{"formula": "CdZn2S2Te", "sg": "P3m1, no. 156", "xc": "LDA", "calculated energy separation between the highest filled and lowest empty states [eV]": 0.108}
{"formula": "BaCaZnSb2", "sg": "Cmc21, no. 36", "case": "tellurium-for-antimony substitution (8-fold site), 1 in every 12 substituted", "xc": "vdW-DF2", "calculated energy separation between the highest filled and lowest empty states [eV]": 0.000}
{"formula": "HfZrS2Te2", "case": "Sb substituting for Te in a sheet, 8.33% Sb", "xc": "PBEsol", "calculated energy separation between the highest filled and lowest empty states [eV]": 0.000}
{"formula": "Cd7S2Se3Te2", "sg": "Cm, no. 8", "xc": "AM05", "calculated energy separation between the highest filled and lowest empty states [eV]": 0.000}